Calculated properties

amorphous ternary oxide containing indium and gallium in a mole ratio of 1 to 5, O atom (of a hydroxyl; neighbours Ga at 1.91 Å (which has 4 O), Ga at 1.97 Å (5 O); H at 0.999 Å; 1.0 Å from the defect) at interstitial H (charge +1; as a hydroxyl; nearest metals Ga at 2.3 Å, Ga at 2.4 Å, Ga at 2.5 Å, In at 3.1 Å and In at 3.2 Å); HSE06 ΔSCF on r²SCAN geometries (remark: a learned potential made the glass; without the cell's charged background, about 0.2 eV higher per unit of positive charge); XPS chemical shift ΔE_b of the O 1s level relative to its mean in the defect-free film 1.61 eV
InGaZnO4 (indium gallium zinc oxide) (P2/m, no. 10), Al(Zn)–Al(Ga), Ga and Zn ordered in rows, charge +1, atom: O with 2 Al at 1.80 to 1.83 Å and 1 Zn at 2.03 Å, 1.8 Å from the defect; HSE06 ΔSCF on r²SCAN geometries (remark: such values missed their lab check); ΔE_B(O 1s) relative to the same site in the perfect lattice 0.64 eV; ΔE_B(O 1s) relative to the perfect-crystal O site average 0.71 eV